Relaxed structures from a DFT study of CH3CH2CH2CH2 adsorbed on Al-terminated Ni2Al3(10-11)

They can include metastable forms and reference structures, such as a clean host or a free molecule. Learned potentials proposed many of the starting structures, and made any amorphous part.

A slab (Al60C4H9Ni30), relaxed in rev-vdW-DF2 with the first 50 atoms held:
103
Lattice="11.7163 0 0 -5.5533 10.3166 0 0 0 27.5" pbc="T T F"
Al 5.361 1.13 6
Al 1.908 3.193 6
Al -1.546 5.256 6
Al 6.716 7.32 6
Al 3.262 9.383 6
Al 2.685 0.572 6.107
Al 8.154 1.882 6.054
Al -0.769 2.635 6.107
Al 4.7 3.946 6.054
Al 7.493 4.698 6.107
Al 1.246 6.009 6.054
Al 4.039 6.762 6.107
Al -2.208 8.072 6.054
Al 0.585 8.825 6.107
Al 6.055 10.136 6.054
Ni 9.837 0.777 7.418
Ni 6.383 2.841 7.418
Ni 2.929 4.904 7.418
Ni -0.524 6.967 7.418
Ni -3.978 9.031 7.418
Ni 7.162 0.221 7.528
Ni 3.708 2.284 7.528
Ni 0.254 4.348 7.528
Ni -3.2 6.411 7.528
Ni 5.063 8.474 7.528
Al 2.598 0.427 8.839
Al -0.856 2.49 8.839
Al 7.407 4.553 8.839
Al 3.953 6.617 8.839
Al 0.499 8.68 8.839
Al 5.391 1.179 8.892
Al 8.184 1.932 8.946
Al 1.937 3.243 8.892
Al 4.73 3.995 8.946
Al -1.517 5.306 8.892
Al 1.276 6.059 8.946
Al 6.746 7.369 8.892
Al -2.178 8.122 8.946
Al 3.292 9.433 8.892
Al 6.085 10.185 8.946
Ni 7.074 0.074 10.257
Ni 3.62 2.138 10.257
Ni 0.166 4.201 10.257
Ni -3.287 6.264 10.257
Ni 4.975 8.328 10.257
Ni 0.945 1.582 10.366
Ni 9.207 3.645 10.366
Ni 5.753 5.708 10.366
Ni 2.299 7.771 10.366
Ni -1.155 9.835 10.366
Al 8.102 1.803 11.645
Al 1.204 5.925 11.647
Al -2.259 7.987 11.64
Al 6.005 10.051 11.639
Al 2.623 0.467 11.733
Al 5.433 1.222 11.748
Al -0.847 2.507 11.706
Al 4.635 3.838 11.716
Al 7.409 4.554 11.692
Al 3.957 6.625 11.704
Al 0.507 8.693 11.703
Al 1.954 3.299 11.751
Al -1.491 5.347 11.774
Al 6.766 7.405 11.768
Al 3.316 9.473 11.775
Ni 0.839 1.389 13.188
Ni 9.111 3.456 13.21
Ni 5.655 5.538 13.189
Ni 2.179 7.599 13.208
Ni -1.275 9.646 13.188
Ni 9.873 0.877 13.281
Ni 6.395 2.958 13.283
Ni 3.027 4.967 13.297
Ni -0.452 7.048 13.281
Ni -3.935 9.104 13.263
Al 5.225 1.205 14.415
Al 7.923 1.602 14.399
Al -0.667 2.73 14.446
Al 2.033 3.109 14.422
Al 7.567 4.789 14.42
Al 1.113 5.683 14.408
Al 4.08 6.859 14.437
Al -2.37 7.78 14.413
Al 0.624 8.967 14.439
Al 5.882 9.868 14.412
Al 2.678 0.559 14.525
Al -1.527 5.233 14.479
Al 6.699 7.31 14.465
Al 3.242 9.382 14.482
Al 4.678 3.913 14.796
H 7.073 4.443 16.656
C 4.918 4.141 16.788
H 4.633 5.181 17.045
H 6.596 2.802 17.101
H 4.203 3.487 17.319
C 6.333 3.864 17.277
H 8.775 4.508 18.497
C 6.628 4.224 18.734
H 6.396 5.291 18.892
H 8.314 2.867 18.999
C 8.075 3.935 19.127
H 5.936 3.659 19.382
H 8.274 4.2 20.175

A slab (Al60C4H9Ni30), relaxed in rev-vdW-DF2 with the first 50 atoms held:
103
Lattice="11.7163 0 0 -5.5533 10.3166 0 0 0 27.5" pbc="T T F"
Al 5.361 1.13 6
Al 1.908 3.193 6
Al -1.546 5.256 6
Al 6.716 7.32 6
Al 3.262 9.383 6
Al 2.685 0.572 6.108
Al 8.154 1.882 6.054
Al -0.769 2.635 6.108
Al 4.7 3.946 6.054
Al 7.493 4.698 6.108
Al 1.246 6.009 6.054
Al 4.039 6.762 6.108
Al -2.208 8.072 6.054
Al 0.585 8.825 6.108
Al 6.055 10.136 6.054
Ni 9.837 0.777 7.418
Ni 6.383 2.841 7.418
Ni 2.929 4.904 7.418
Ni -0.524 6.967 7.418
Ni -3.978 9.031 7.418
Ni 7.162 0.221 7.528
Ni 3.708 2.284 7.528
Ni 0.254 4.348 7.528
Ni -3.2 6.411 7.528
Ni 5.063 8.474 7.528
Al 2.598 0.427 8.839
Al -0.856 2.49 8.839
Al 7.407 4.553 8.839
Al 3.953 6.617 8.839
Al 0.499 8.68 8.839
Al 5.391 1.179 8.892
Al 8.184 1.932 8.946
Al 1.937 3.243 8.892
Al 4.73 3.995 8.946
Al -1.517 5.306 8.892
Al 1.276 6.059 8.946
Al 6.746 7.369 8.892
Al -2.178 8.122 8.946
Al 3.292 9.433 8.892
Al 6.085 10.185 8.946
Ni 7.074 0.074 10.257
Ni 3.62 2.138 10.257
Ni 0.166 4.201 10.257
Ni -3.287 6.264 10.257
Ni 4.975 8.328 10.257
Ni 0.945 1.582 10.366
Ni 9.207 3.645 10.366
Ni 5.753 5.708 10.366
Ni 2.299 7.771 10.366
Ni -1.155 9.835 10.366
Al 8.116 1.8 11.633
Al 4.666 3.861 11.636
Al -2.266 8 11.635
Al 5.998 10.061 11.637
Al 2.599 0.448 11.711
Al 1.987 3.287 11.735
Al 7.43 4.574 11.724
Al -1.502 5.368 11.741
Al 1.193 5.922 11.655
Al 3.97 6.638 11.71
Al 0.511 8.705 11.709
Al 5.417 1.214 11.777
Al -0.816 2.556 11.787
Al 6.764 7.409 11.773
Al 3.313 9.47 11.759
Ni 9.879 0.841 13.233
Ni 0.796 1.395 13.247
Ni 9.113 3.433 13.234
Ni 2.979 4.997 13.247
Ni 5.646 5.506 13.217
Ni -0.47 7.056 13.244
Ni 2.189 7.586 13.208
Ni -1.277 9.646 13.208
Ni 6.419 2.922 13.27
Ni -3.925 9.104 13.268
Al 2.715 0.677 14.437
Al 7.967 1.575 14.383
Al 1.795 3.23 14.397
Al 4.48 3.63 14.397
Al -1.479 5.186 14.41
Al -2.378 7.745 14.398
Al 5.877 9.824 14.403
Al 5.337 1.104 14.489
Al 7.567 4.755 14.469
Al 1.103 5.779 14.461
Al 4.088 6.829 14.464
Al 6.713 7.282 14.482
Al 0.619 8.894 14.463
Al 3.248 9.361 14.455
Al -0.856 2.51 14.76
H 11.404 0.187 16.608
C -1.092 2.238 16.754
H 9.531 2.143 16.906
H 1.599 1.861 17.009
H -0.798 3.155 17.295
C -0.365 1.031 17.352
H -3.629 9.696 17.371
C 1.058 1.33 17.816
C 1.838 0.081 18.218
H 10.783 0.584 18.19
H 2.856 0.328 18.553
H 1.011 2.041 18.66
H -4.22 9.86 19.036

A slab (Al60C4H9Ni30), relaxed in rev-vdW-DF2 with the first 50 atoms held:
103
Lattice="11.7163 0 0 -5.5533 10.3166 0 0 0 27.5" pbc="T T F"
Al 5.361 1.13 6
Al 1.908 3.193 6
Al -1.546 5.256 6
Al 6.716 7.32 6
Al 3.262 9.383 6
Al 2.685 0.572 6.107
Al 8.154 1.882 6.054
Al -0.769 2.635 6.107
Al 4.7 3.946 6.054
Al 7.493 4.698 6.107
Al 1.246 6.009 6.054
Al 4.039 6.762 6.107
Al -2.208 8.072 6.054
Al 0.585 8.825 6.107
Al 6.055 10.136 6.054
Ni 9.837 0.777 7.418
Ni 6.383 2.841 7.418
Ni 2.929 4.904 7.418
Ni -0.524 6.967 7.418
Ni -3.978 9.031 7.418
Ni 7.162 0.221 7.528
Ni 3.708 2.284 7.528
Ni 0.254 4.348 7.528
Ni -3.2 6.411 7.528
Ni 5.063 8.474 7.528
Al 2.598 0.427 8.839
Al -0.856 2.49 8.839
Al 7.407 4.553 8.839
Al 3.953 6.617 8.839
Al 0.499 8.68 8.839
Al 5.391 1.179 8.892
Al 8.184 1.932 8.946
Al 1.937 3.243 8.892
Al 4.73 3.995 8.946
Al -1.517 5.306 8.892
Al 1.276 6.059 8.946
Al 6.746 7.369 8.892
Al -2.178 8.122 8.946
Al 3.292 9.433 8.892
Al 6.085 10.185 8.946
Ni 7.074 0.074 10.257
Ni 3.62 2.138 10.257
Ni 0.166 4.201 10.257
Ni -3.287 6.264 10.257
Ni 4.975 8.328 10.257
Ni 0.945 1.582 10.366
Ni 9.207 3.645 10.366
Ni 5.753 5.708 10.366
Ni 2.299 7.771 10.366
Ni -1.155 9.835 10.366
Al 8.102 1.797 11.64
Al 4.65 3.861 11.639
Al 1.194 5.93 11.645
Al 6.012 10.052 11.647
Al 2.602 0.435 11.703
Al -0.848 2.504 11.703
Al 7.431 4.594 11.733
Al -1.475 5.348 11.749
Al 3.962 6.634 11.706
Al -2.273 7.964 11.715
Al 0.501 8.681 11.693
Al 5.412 1.216 11.768
Al 1.962 3.283 11.775
Al 6.762 7.426 11.751
Al 3.317 9.473 11.774
Ni 0.824 1.409 13.207
Ni 9.086 3.457 13.189
Ni 5.647 5.516 13.187
Ni 2.203 7.583 13.21
Ni -1.253 9.665 13.189
Ni 9.91 0.858 13.281
Ni 6.427 2.915 13.263
Ni 2.965 5.004 13.281
Ni -0.514 7.086 13.285
Ni -3.881 9.094 13.295
Al 2.725 0.67 14.436
Al 7.991 1.59 14.413
Al -0.731 2.777 14.439
Al 4.527 3.678 14.412
Al -1.683 5.332 14.416
Al 1.015 5.73 14.4
Al 4.141 6.857 14.446
Al 6.84 7.237 14.421
Al 0.659 8.916 14.421
Al 5.921 9.811 14.408
Al 5.344 1.12 14.465
Al 1.887 3.193 14.482
Al 7.486 4.686 14.525
Al 3.282 9.36 14.479
Al -2.232 8.04 14.794
H 0.152 8.592 16.657
C -2.003 8.28 16.787
H -2.298 9.319 17.035
H -0.318 6.956 17.126
H -2.716 7.624 17.318
C -0.588 8.019 17.284
H 1.845 8.699 18.505
C -0.302 8.404 18.736
H -0.541 9.473 18.875
H 1.392 7.064 19.032
C 1.145 8.132 19.141
H -0.994 7.846 19.391
H 1.337 8.416 20.185

A slab (Al60C4H9Ni30), relaxed in rev-vdW-DF2 with the first 50 atoms held:
103
Lattice="11.7163 0 0 -5.5533 10.3166 0 0 0 27.5" pbc="T T F"
Al 5.361 1.13 6
Al 1.908 3.193 6
Al -1.546 5.256 6
Al 6.716 7.32 6
Al 3.262 9.383 6
Al 2.685 0.572 6.108
Al 8.154 1.882 6.054
Al -0.769 2.635 6.108
Al 4.7 3.946 6.054
Al 7.493 4.698 6.108
Al 1.246 6.009 6.054
Al 4.039 6.762 6.108
Al -2.208 8.072 6.054
Al 0.585 8.825 6.108
Al 6.055 10.136 6.054
Ni 9.837 0.777 7.418
Ni 6.383 2.841 7.418
Ni 2.929 4.904 7.418
Ni -0.524 6.967 7.418
Ni -3.978 9.031 7.418
Ni 7.162 0.221 7.528
Ni 3.708 2.284 7.528
Ni 0.254 4.348 7.528
Ni -3.2 6.411 7.528
Ni 5.063 8.474 7.528
Al 2.598 0.427 8.839
Al -0.856 2.49 8.839
Al 7.407 4.553 8.839
Al 3.953 6.617 8.839
Al 0.499 8.68 8.839
Al 5.391 1.179 8.892
Al 8.184 1.932 8.946
Al 1.937 3.243 8.892
Al 4.73 3.995 8.946
Al -1.517 5.306 8.892
Al 1.276 6.059 8.946
Al 6.746 7.369 8.892
Al -2.178 8.122 8.946
Al 3.292 9.433 8.892
Al 6.085 10.185 8.946
Ni 7.074 0.074 10.257
Ni 3.62 2.138 10.257
Ni 0.166 4.201 10.257
Ni -3.287 6.264 10.257
Ni 4.975 8.328 10.257
Ni 0.945 1.582 10.366
Ni 9.207 3.645 10.366
Ni 5.753 5.708 10.366
Ni 2.299 7.771 10.366
Ni -1.155 9.835 10.366
Al 8.116 1.799 11.634
Al 4.665 3.862 11.634
Al -2.269 8.002 11.637
Al 5.999 10.064 11.631
Al 2.601 0.454 11.718
Al 1.985 3.284 11.742
Al 7.432 4.574 11.725
Al -1.498 5.371 11.732
Al 1.196 5.921 11.655
Al 3.97 6.638 11.71
Al 0.51 8.705 11.708
Al 5.418 1.215 11.773
Al -0.815 2.559 11.792
Al 6.764 7.41 11.773
Al 3.312 9.469 11.762
Ni 9.874 0.84 13.235
Ni 0.795 1.394 13.246
Ni 9.114 3.428 13.245
Ni 2.98 4.997 13.245
Ni 5.649 5.507 13.213
Ni -0.469 7.057 13.243
Ni 2.186 7.584 13.211
Ni -1.278 9.65 13.207
Ni 6.418 2.922 13.266
Ni -3.926 9.104 13.266
Al 7.961 1.576 14.389
Al 1.8 3.224 14.41
Al 4.483 3.635 14.396
Al -1.483 5.19 14.395
Al -2.373 7.756 14.403
Al 5.867 9.811 14.383
Al 2.707 0.67 14.455
Al 5.331 1.109 14.483
Al 7.563 4.747 14.475
Al 1.101 5.77 14.459
Al 4.092 6.831 14.46
Al 6.722 7.275 14.48
Al 0.616 8.896 14.462
Al 3.241 9.361 14.461
Al -0.862 2.485 14.773
H 0.157 0.015 16.487
C -1.016 2.482 16.795
H 9.742 1.99 17.06
H -1.137 3.541 17.084
H 1.102 2.235 17.248
C 0.143 0.333 17.56
C 0.124 1.856 17.608
H 2.286 0.051 17.811
H 5.358 10.248 17.96
H -4.233 8.914 18.166
C -4.214 10.01 18.251
H 0.062 2.162 18.67
H -4.197 10.266 19.322
